CdZn2S2Te (space group P3m1) | SG4 (remark: doubtful: the gap is so narrow that the bands may be inverted) | hole effective mass (harmonic mean over directions) 0.187 m_0
Ca2MgHg3O6 (space group C2/m) | PBEsol | hole effective mass (harmonic mean over directions) 1.232 m_0 | VRH shear modulus G 21.55 GPa | Young's modulus (Voigt–Reuss–Hill average) 59.46 GPa | highest zone-center phonon frequency of the computed cell 660.1 1/cm | enthalpy of mixing ΔH_mix from the R-3m end members MgHgO2 and CaHgO2 14.44 meV atom⁻¹ | ν (Hill average) 0.380
Be2Zn3SSe4 (space group Cm), (010) surface, 3.8 Å slab | HISS | theoretical lowest direct bandgap 4.424 eV
Bi3Sb3Se4S2Te3 (space group P1) | r2SCAN (remark: doubtful: it includes the strain energy of another functional's geometry) | heat of formation -0.25 eV/atom
Mn3Fe4 (space group R3m) | r2SCAN (remark: not the ground state) | near-E_F spin polarization -51.38 % | largest atomic spin magnetic moment 3.540 μB
Rh3PtAl4 (space group P4/mmm), neutral platinum-site vacancy, 32-atom supercell | MGGAC | density of electronic states g(E) within roughly 0.4 eV on either side of the Fermi level 0.293 states/eV per atom
In4Al2NP5 (space group Pm), substitutional silicon on the phosphorus site (site 4 of 5), 1 out of 10 | HSE06 | theoretical energy of the lowest unoccupied state relative to the highest occupied state 0.000 eV
VMo4Ir5 (space group P4/mmm), (110) surface, 7.7 Å slab | HSE06 | density of electronic states g(E) within roughly 0.2 eV on either side of the Fermi level 0.738 states/eV per atom
Cs2Pt3S4 (space group Fmmm) | DD-RSH-CAM | theoretical energy gap 3.28 eV
HgGa4As4S (space group R3m), (11-20) surface, 6.0 Å slab | HSE06 | nearest-neighbor distance averaged over all atoms 2.411 Å | distance between the top and bottom atomic planes of the slab 4.507 Å | separation of the closest pair of atoms 2.218 Å
W4Mo4Si12GeC19 (space group R3m) | HSE06 | density of electronic states g(E) within roughly 0.4 eV on either side of the Fermi level 0.285 states/eV per atom
TiCoPtAl (space group I-4m2), substitutional niobium on the titanium site, 1 out of 8 | PBEsol | cell parameter a 3.908 Å | c-axis length 7.064 Å | mean dopant–neighbour distance over the 12 closest atoms 2.696 Å | relative change in mean atomic volume 0.737 %